Formula & Symmetry & Case & Functional & Remark & Total magnetic moment per cell [Bohr magnetons] & Highest spin magnetic moment among all atomic sites [Bohr magnetons] \\
\hline
hexagonal NaSnN & P63mc & antimony incorporated on the tin sublattice, 25% Sb substitution & HSE06 hybrid DFT & doubtful & 0.040 & 0.017 \\
rhombohedral SnGeSi6 & R3m & neutral tin monovacancy, supercell of 32 atoms & AM05 & doubtful & 0.500 & 0.045 \\
In3P2As & P3m1 & neutral P vacancy (site 1 of 2), 24-atom cell & DFT (PBEsol) & doubtful: the moment doesn't fit the electron count, so bands are partly filled on this k-mesh & 0.776 & 0.038 \\
cubic double perovskite Ba2NaOsO6 & - & neutral barium monovacancy, supercell of 30 atoms & r2SCAN meta-GGA & - & 0.553 & 0.179 \\
orthorhombic Al4P3As & Amm2 & neutral aluminum-on-arsenic antisite defect, supercell of 32 atoms & DFT (PBEsol) & doubtful: the moment doesn't fit the electron count, so bands are partly filled on this k-mesh & 1.331 & 0.130 \\
tetragonal Li2CrF6 & P42/mnm & antimony incorporated on the chromium sublattice, 1 in every 4 substituted & DFT (PBEsol) & - & 7 & 1.867 \\
ZrTi3O8 & Pm & Nb substituting for Ti (site 3 of 3), 1 in 6 & DFT (PBE) & doubtful: the moment doesn't fit the electron count, so bands are partly filled on this k-mesh & 0.558 & 0.194 \\
tetragonal HfZr3O8 & P-4m2 & nitrogen incorporated on the oxygen sublattice (site 2 of 4), 6.25% N substitution & DFT (PBEsol) & - & 1 & 0.420 \\